Computed values

formula; symmetry; theory; saturation magnetic polarisation Js [T]; degree of spin polarisation at the Fermi energy [%]
SrLa2In2; P4/mbm; r²SCAN; 0.069; -2
LaZrFe10; Pmmm; r²SCAN; 1.55; -55